Computed values

ScMnPt₄ in F4̄3m | DFT-LDA | calculated energy band gap 0.00 eV
Sb4SSeTe4 in Cm | DFT-LDA | m_h* (harmonic average over directions) 0.396 m_0
V₃C₂ in Cmcm | SevenNet-0 (machine-learned potential) | formation energy per atom -0.58 eV per atom
D019 Fe₃Ga, +3% biaxial strain in the (0001) plane | AM05 | net spin moment 1.64 μB/atom